## orthorhombic Al₂GaAs₃ (space group C222, #21), lattice parameters set to GaAl₂P₃ values
HSE06 results
computed minimum direct band gap: 1.935 eV